monoclinic C4H12CuN2O4 in #14, at 0.5 GPa by optB86b-vdW+U (remark: doubtful) -> electron band mass 5.35 mₑ
AgCdSbS4 in I-4 by hybrid DFT (HSE06) -> electron band mass 0.30 mₑ
cubic perovskite PbSnO3 in #221 by DFT (PBEsol) -> electron band mass 0.25 mₑ
CSe2 in P42/mnm by rev-vdW-DF2 (remark: doubtful) -> electron band mass 1.02 mₑ
wolframite-type GaTaO4 in #13, -2% (010) biaxial strain by DFT (r2SCAN) -> electron band mass 0.93 mₑ
monoclinic C4S6 in #14, -2% (010) biaxial strain by rVV10 -> electron band mass 1.68 mₑ
orthorhombic Ga2SeTe2 in #44, +2.25% strain along [100], no Poisson relaxation by DFT (r2SCAN) -> electron band mass 0.16 mₑ
triclinic C4H20Cl6Ir2O6 in #2, -0.8% (001) biaxial strain by HSE06+D3(BJ) (remark: doubtful) -> electron band mass 3.70 mₑ
orthorhombic ZnS in #63 by rev-vdW-DF2 (remark: doubtful: the gap is so narrow that the bands may be inverted) -> electron band mass 0.49 mₑ [lab value: ZnS (hexagonal (C6v)): electron mass 0.28 m_e (single crystal)]
orthorhombic SeO2 in #19, sheared by +3.6% between the [100] and [001] axes by HSE06+D3 -> electron band mass 1.22 mₑ
trigonal Hf4SnS9Se in #156 by rev-vdW-DF2 -> electron band mass 0.55 mₑ
monoclinic C18H8Se4 in #14, constrained to the C18H8S4 lattice by revTPSS -> electron band mass 2.67 mₑ
tetragonal BaMgBiF in #129 by DFT (r2SCAN) -> electron band mass 0.34 mₑ
triclinic C6Al2Cl10N2S4 in #2, at 1.5 GPa by rVV10 (remark: doubtful) -> electron band mass 1.72 mₑ
B1 BaO, sheared by +3% between the [001] and [110] axes by DFT (r2SCAN) (remark: doubtful) -> electron band mass 0.50 mₑ [lab value: unstrained BaO (phase not stated): electron mass 0.86 m_e (500 to 700 K, polaron, Hall mobility)]
monoclinic SbCl5 in #14, at 1 GPa by rVV10 -> electron band mass 0.65 mₑ
orthorhombic Hf2TiSiO8 in #35 by DFT (PBEsol) (remark: doubtful) -> electron band mass 1.37 mₑ
tetragonal CaMg2P2 in #139 by DFT (r2SCAN) (remark: doubtful) -> electron band mass 0.29 mₑ
tetragonal MgZn7Se8 in #121 by DFT (r2SCAN) -> electron band mass 0.14 mₑ
HP-clinoenstatite MgSiO3 by WC -> electron band mass 0.41 mₑ
monoclinic V2OH2F2 in #15 by r2SCAN+rVV10 (remark: doubtful) -> electron band mass 4.42 mₑ
chalcopyrite MgSiP2 in I-42d, -3% uniaxial strain along [110] by DFT (PBEsol) -> electron band mass 0.34 mₑ
monoclinic Ba2PbWO6 in #12 by optB88-vdW (remark: doubtful) -> electron band mass 0.57 mₑ
monoclinic HfTiS4 in #12 by r2SCAN+D3(BJ) -> electron band mass 0.59 mₑ
rhombohedral perovskite KNbO3 by r2SCAN+D3(BJ) -> electron band mass 0.72 mₑ
orthorhombic Ca2MnO3 in #71 by DFT (PBEsol) -> electron band mass 1.34 mₑ
rhombohedral ZrTeBrI in #160 by r2SCAN+rVV10+SOC (remark: doubtful) -> electron band mass 1.79 mₑ
BiPbF7 in P-1 by HISS -> electron band mass 0.88 mₑ
tetragonal PtS in #84, sheared by +0.75% between the [100] and [001] axes by GFN1-xTB (tight binding) -> electron band mass 0.48 mₑ
monoclinic GaSbO4 in #12, sheared by +0.75% between the [010] and [001] axes by DFT (r2SCAN) -> electron band mass 0.25 mₑ
triclinic C20H10N2 in #2, at 1.5 GPa by HSE06+D3(BJ) (remark: doubtful: the cell isn't fully relaxed) -> electron band mass 2.49 mₑ
hexagonal InS in #194 by rev-vdW-DF2 -> electron band mass 0.13 mₑ [lab value: InS (orthorhombic, Pnnm): electron mass 0.4 m_e]